When the Pt(110)/w-Al0.67Sc0.33N(0001)/Pt(110) capacitor in short circuit (8 cation planes thick, ordered alloy with zigzag chains of the rarer cation, fcc Pt strained to fit the film, abrupt single-domain model) is calculated with LDA on r2SCAN+rVV10 geometries (remark: the same calculation in HSE06 missed its lab check; the electrode is strained by up to 6.5%), the electron barrier height for polarization directed away from the interface is 1.61 eV, the electron Schottky barrier height with polarization pointing toward the interface is 1.46 eV, the hole Schottky barrier height with polarization pointing away from the interface is 1.06 eV and the hole barrier height for polarization directed toward the interface is 1.21 eV.

We ran LDA on r2SCAN+rVV10 geometries on a tetragonal PbTiO3(001) film (space group P4mm) between two short-circuited RuO2-terminated SrRuO3(001) electrodes (13 cation planes thick, ending in PbO, cubic perovskite SrRuO3 strained to fit the film, abrupt single-domain model) (remark: the same calculation in HSE06 missed its lab check; a band edge is near the Fermi level in r2SCAN+rVV10, so carriers may spill into the film) and found that its electron barrier height for polarization directed away from the interface is 0.87 eV, its electron Schottky barrier height with polarization pointing toward the interface is -0.08 eV, its hole Schottky barrier height with polarization pointing away from the interface is 0.68 eV and its hole barrier height for polarization directed toward the interface is 1.64 eV.

We ran RPBE on r2SCAN+rVV10 geometries on (111)-oriented polar orthorhombic Hf0.5Zr0.5O2 (space group Pca2_1) between short-circuited (0001)-oriented ruthenium electrodes (6 cation planes thick, ordered alloy, hcp Ru strained to fit the film, abrupt single-domain model, polarization counted from cubic fluorite, with 1/2 O added for each outermost cation at its top interface, polarized toward the top interface) (remark: the same calculation in HSE06 missed its lab check) and found that its electron barrier height for polarization directed away from the interface is 1.69 eV, its electron Schottky barrier height with polarization pointing toward the interface is 2.19 eV, its hole Schottky barrier height with polarization pointing away from the interface is 2.45 eV and its hole barrier height for polarization directed toward the interface is 1.96 eV.

We ran spin-polarized r2SCAN+rVV10 on geometries relaxed without spin on a shorted capacitor of tetragonal (P4mm) KNbO3 (001) between Pd(001) electrodes (17 cation planes thick, ending in NbO2, fcc Pd strained to fit the film, abrupt single-domain model) (remark: the same calculation in HSE06 missed its lab check; sensitive to the k-mesh; carriers spilled into the film in r2SCAN+rVV10, so barriers and fields reflect a pinned band edge, not the interface) and found that its electron barrier height for polarization directed away from the interface is -0.09 eV, its electron Schottky barrier height with polarization pointing toward the interface is -0.42 eV, its hole Schottky barrier height with polarization pointing away from the interface is 2.07 eV and its hole barrier height for polarization directed toward the interface is 2.40 eV.

When an MFM capacitor of tetragonal (P4mm) PbTiO3 (001) with its TiN(001) top and bottom electrodes shorted (16 cation planes thick, ending in TiO2 below and PbO above, rock-salt TiN strained to fit the film, abrupt single-domain model, polarized toward the top interface) is calculated with r2SCAN+rVV10 (remark: the same calculation in HSE06 missed its lab check; the electrode is strained by up to 8.1%; sensitive to the k-mesh; carriers spilled into the film in r2SCAN+rVV10, so barriers and fields reflect a pinned band edge, not the interface), the electron barrier height for polarization directed away from the interface is -0.05 eV, the electron Schottky barrier height with polarization pointing toward the interface is -0.21 eV, the hole Schottky barrier height with polarization pointing away from the interface is 2.07 eV and the hole barrier height for polarization directed toward the interface is 2.24 eV.

We ran LDA on r2SCAN+rVV10 geometries on a RhAl(001)/KNbO3(001)/RhAl(001) capacitor (P4mm film, Rh-terminated electrodes) under short-circuit boundary conditions (17 cation planes thick, ending in NbO2, CsCl-type RhAl strained to fit the film, abrupt single-domain model) (remark: the same calculation in HSE06 missed its lab check; the electrode is strained by up to 5.6%; sensitive to the k-mesh; carriers spilled into the film in r2SCAN+rVV10, so barriers and fields reflect a pinned band edge, not the interface) and found that its electron barrier height for polarization directed away from the interface is -0.14 eV, its electron Schottky barrier height with polarization pointing toward the interface is -0.47 eV, its hole Schottky barrier height with polarization pointing away from the interface is 1.66 eV and its hole barrier height for polarization directed toward the interface is 1.99 eV.

We ran PBEsol with a finer k-mesh on r2SCAN+rVV10 geometries on (001)-oriented polar orthorhombic Hf0.5Zr0.5O2 (space group Pca2_1) between short-circuited (110)-oriented molybdenum electrodes (8 cation planes thick, ordered alloy, bcc Mo strained to fit the film, abrupt single-domain model, polarization counted from cubic fluorite, with 1/2 O added for each outermost cation at its top interface, polarized toward the top interface) (remark: the same calculation in HSE06 missed its lab check) and found that its electron barrier height for polarization directed away from the interface is 1.36 eV, its electron Schottky barrier height with polarization pointing toward the interface is 1.28 eV, its hole Schottky barrier height with polarization pointing away from the interface is 2.68 eV and its hole barrier height for polarization directed toward the interface is 2.76 eV.

We ran RPBE on r2SCAN+rVV10 geometries on a T-phase (P4mm) PbZr0.5Ti0.5O3 (001) layer between two grounded Cu (001) contacts (17 cation planes thick, ending in (Zr,Ti)O2, ordered alloy, fcc Cu strained to fit the film, abrupt single-domain model) (remark: the same calculation in HSE06 missed its lab check; a band edge may be pinned at the Fermi level) and found that its electron barrier height for polarization directed away from the interface is 1.20 eV, its electron Schottky barrier height with polarization pointing toward the interface is 0.19 eV, its hole Schottky barrier height with polarization pointing away from the interface is 1.30 eV and its hole barrier height for polarization directed toward the interface is 2.31 eV.

When (001)-oriented polar orthorhombic ZrO2 (space group Pca2_1) between short-circuited (110)-oriented tungsten electrodes (6 cation planes thick, bcc W strained to fit the film, abrupt single-domain model, polarization counted from cubic fluorite) is calculated with PBEsol with a finer k-mesh on r2SCAN+rVV10 geometries (remark: the same calculation in HSE06 missed its lab check; the film is so thin that its interfaces distort its middle), the electron barrier height for polarization directed away from the interface is 1.32 eV, the electron Schottky barrier height with polarization pointing toward the interface is 1.47 eV, the hole Schottky barrier height with polarization pointing away from the interface is 2.57 eV and the hole barrier height for polarization directed toward the interface is 2.41 eV.

When a T-phase (P4mm) BaTiO3 (001) layer between two grounded Rh (001) contacts (16 cation planes thick, ending in TiO2 below and BaO above, fcc Rh strained to fit the film, abrupt single-domain model, polarized toward the top interface) is calculated with TASK on r2SCAN+rVV10 geometries (remark: the same calculation in HSE06 missed its lab check), the electron barrier height for polarization directed away from the interface is 0.59 eV, the electron Schottky barrier height with polarization pointing toward the interface is 0.90 eV, the hole Schottky barrier height with polarization pointing away from the interface is 2.04 eV and the hole barrier height for polarization directed toward the interface is 1.73 eV.

When a T-phase (P4mm) PbTiO3 (001) layer between two grounded Pt (001) contacts (17 cation planes thick, ending in PbO, fcc Pt strained to fit the film, abrupt single-domain model, with Sr in place of all the outermost cations at its top interface, polarized away from the top interface) is calculated with RPBE on r2SCAN+rVV10 geometries (remark: the same calculation in HSE06 missed its lab check), the electron barrier height for polarization directed away from the interface is 1.39 eV, the electron Schottky barrier height with polarization pointing toward the interface is 0.73 eV, the hole Schottky barrier height with polarization pointing away from the interface is 0.38 eV and the hole barrier height for polarization directed toward the interface is 1.03 eV.

When a T-phase (P4mm) BaTiO3 (001) layer between two grounded Pt (001) contacts (16 cation planes thick, ending in TiO2 below and BaO above, fcc Pt strained to fit the film, abrupt single-domain model, polarized toward the top interface, reached by spontaneous reversal from the opposite polarity) is calculated with PBEsol on r2SCAN+rVV10 geometries (remark: the same calculation in HSE06 missed its lab check; a band edge may be pinned at the Fermi level), the electron barrier height for polarization directed away from the interface is 0.29 eV, the electron Schottky barrier height with polarization pointing toward the interface is 0.87 eV, the hole Schottky barrier height with polarization pointing away from the interface is 1.55 eV and the hole barrier height for polarization directed toward the interface is 0.97 eV.

We ran RPBE on r2SCAN+rVV10 geometries on a shorted capacitor of wurtzite Al0.67Sc0.33N (0001) between Ti-ended TiN(111) electrodes (12 cation planes thick, ordered alloy with zigzag chains of the rarer cation, rock-salt TiN strained to fit the film, abrupt single-domain model) (remark: the same calculation in HSE06 missed its lab check; the electrode is strained by up to 5.6%) and found that its electron barrier height for polarization directed away from the interface is 0.60 eV, its electron Schottky barrier height with polarization pointing toward the interface is 1.59 eV, its hole Schottky barrier height with polarization pointing away from the interface is 2.43 eV and its hole barrier height for polarization directed toward the interface is 1.44 eV.

When a shorted FeCAP made of (111)-oriented Pca21 Hf0.5Zr0.5O2 and (0001)-oriented, nitrogen-terminated WN electrodes (6 cation planes thick, ordered alloy, NiAs-type WN strained to fit the film, abrupt single-domain model, polarization counted from cubic fluorite) is calculated with TASK on r2SCAN+rVV10 geometries (remark: the same calculation in HSE06 missed its lab check; an electrode reconstructed), the electron barrier height for polarization directed away from the interface is 2.27 eV, the electron Schottky barrier height with polarization pointing toward the interface is 2.90 eV, the hole Schottky barrier height with polarization pointing away from the interface is 3.05 eV and the hole barrier height for polarization directed toward the interface is 2.42 eV.

When (001)-oriented polar orthorhombic Hf0.5Zr0.5O2 (space group Pca2_1) between short-circuited (110)-oriented tungsten electrodes (8 cation planes thick, ordered alloy, bcc W strained to fit the film, abrupt single-domain model, polarization counted from cubic fluorite, with Y in place of all the outermost cations and 1/2 O removed for each outermost cation at its top interface, polarized away from the top interface) is calculated with PBEsol on r2SCAN+rVV10 geometries (remark: the same calculation in HSE06 missed its lab check), the electron barrier height for polarization directed away from the interface is 2.28 eV, the electron Schottky barrier height with polarization pointing toward the interface is 1.66 eV, the hole Schottky barrier height with polarization pointing away from the interface is 1.76 eV and the hole barrier height for polarization directed toward the interface is 2.39 eV.

We ran RPBE on r2SCAN+rVV10 geometries on a T-phase (P4mm) PbTiO3 (001) layer between two grounded V (001) contacts (16 cation planes thick, ending in TiO2 below and PbO above, bcc V strained to fit the film, abrupt single-domain model, polarized away from the top interface) (remark: the same calculation in HSE06 missed its lab check; the electrode is strained by up to 7.9%; sensitive to the k-mesh; carriers spilled into the film in r2SCAN+rVV10, so barriers and fields reflect a pinned band edge, not the interface) and found that its electron barrier height for polarization directed away from the interface is 0.00 eV, its electron Schottky barrier height with polarization pointing toward the interface is -0.30 eV, its hole Schottky barrier height with polarization pointing away from the interface is 1.75 eV and its hole barrier height for polarization directed toward the interface is 2.05 eV.

When the Rh(111)/w-AlN(0001)/Rh(111) capacitor in short circuit (8 cation planes thick, fcc Rh strained to fit the film, abrupt single-domain model) is calculated with PBEsol on r2SCAN+rVV10 geometries (remark: the same calculation in HSE06 missed its lab check), the electron barrier height for polarization directed away from the interface is 2.85 eV, the electron Schottky barrier height with polarization pointing toward the interface is 2.80 eV, the hole Schottky barrier height with polarization pointing away from the interface is 1.37 eV and the hole barrier height for polarization directed toward the interface is 1.42 eV.

We ran RPBE on r2SCAN+rVV10 geometries on a shorted capacitor of wurtzite ZnO (0001) between Nb-ended NbN(111) electrodes (8 cation planes thick, rock-salt NbN strained to fit the film, single domain) (remark: the same calculation in HSE06 missed its lab check; an interface reacted; carriers spilled into the film in r2SCAN+rVV10, so barriers and fields reflect a pinned band edge, not the interface) and found that its electron barrier height for polarization directed away from the interface is -1.00 eV, its electron Schottky barrier height with polarization pointing toward the interface is -0.18 eV, its hole Schottky barrier height with polarization pointing away from the interface is 1.91 eV and its hole barrier height for polarization directed toward the interface is 1.09 eV.

We ran RPBE on r2SCAN+rVV10 geometries on a short-circuited SrVO3(001)/Hf0.5Zr0.5O2(001)/SrVO3(001) capacitor with a polar Pca2_1 film and SrO-terminated electrodes (8 cation planes thick, ordered alloy, cubic perovskite SrVO3 strained to fit the film, abrupt single-domain model, polarization counted from cubic fluorite) (remark: the same calculation in HSE06 missed its lab check; the electrode is strained by up to 6.8%; sensitive to spin) and found that its electron barrier height for polarization directed away from the interface is 1.51 eV, its electron Schottky barrier height with polarization pointing toward the interface is 1.87 eV, its hole Schottky barrier height with polarization pointing away from the interface is 2.65 eV and its hole barrier height for polarization directed toward the interface is 2.29 eV.

When a shorted capacitor of tetragonal (P4mm) KNbO3 (001) between VN(001) electrodes (17 cation planes thick, ending in KO, rock-salt VN strained to fit the film, abrupt single-domain model, polarity named as it started) is calculated with LDA on r2SCAN+rVV10 geometries (remark: the same calculation in HSE06 missed its lab check; the film lost most of its polarization as it relaxed; carriers spilled into the film in r2SCAN+rVV10, so barriers and fields reflect a pinned band edge, not the interface; rough, as the potential in the film isn't linear), the electron barrier height for polarization directed away from the interface is -0.55 eV, the electron Schottky barrier height with polarization pointing toward the interface is -0.58 eV, the hole Schottky barrier height with polarization pointing away from the interface is 2.03 eV and the hole barrier height for polarization directed toward the interface is 2.05 eV.

When the Pt(111)/w-Ga0.67Sc0.33N(0001)/Pt(111) capacitor in short circuit (8 cation planes thick, ordered alloy with zigzag chains of the rarer cation, fcc Pt strained to fit the film, abrupt single-domain model) is calculated with spin-polarized r2SCAN+rVV10 on geometries relaxed without spin (remark: the same calculation in HSE06 missed its lab check), the electron barrier height for polarization directed away from the interface is 2.13 eV, the electron Schottky barrier height with polarization pointing toward the interface is 2.40 eV, the hole Schottky barrier height with polarization pointing away from the interface is 1.36 eV and the hole barrier height for polarization directed toward the interface is 1.09 eV.

We ran r2SCAN+rVV10 on a short-circuited ZrB2(0001)/Al0.75Sc0.25N(0001)/ZrB2(0001) capacitor with a wurtzite film and B-terminated electrodes (8 cation planes thick, ordered alloy with zigzag chains of the rarer cation, AlB2-type ZrB2 strained to fit the film, abrupt single-domain model) (remark: the same calculation in HSE06 missed its lab check) and found that its electron barrier height for polarization directed away from the interface is 1.71 eV, its electron Schottky barrier height with polarization pointing toward the interface is 2.89 eV, its hole Schottky barrier height with polarization pointing away from the interface is 2.59 eV and its hole barrier height for polarization directed toward the interface is 1.40 eV.

We ran RPBE on r2SCAN+rVV10 geometries on the Pd(111)/w-GaN(0001)/Pd(111) capacitor in short circuit (8 cation planes thick, fcc Pd strained to fit the film, abrupt single-domain model) (remark: the same calculation in HSE06 missed its lab check; in GaN, electron barriers came out too high and hole barriers too low) and found that its electron barrier height for polarization directed away from the interface is 1.31 eV, its electron Schottky barrier height with polarization pointing toward the interface is 1.09 eV, its hole Schottky barrier height with polarization pointing away from the interface is 0.72 eV and its hole barrier height for polarization directed toward the interface is 0.94 eV.

We ran LDA on r2SCAN+rVV10 geometries on (001)-oriented polar orthorhombic ZrO2 (space group Pca2_1) between short-circuited (110)-oriented molybdenum electrodes (6 cation planes thick, bcc Mo strained to fit the film, abrupt single-domain model, polarization counted from cubic fluorite) (remark: the same calculation in HSE06 missed its lab check; the film is so thin that its interfaces distort its middle) and found that its electron barrier height for polarization directed away from the interface is 1.14 eV, its electron Schottky barrier height with polarization pointing toward the interface is 1.03 eV, its hole Schottky barrier height with polarization pointing away from the interface is 2.70 eV and its hole barrier height for polarization directed toward the interface is 2.81 eV.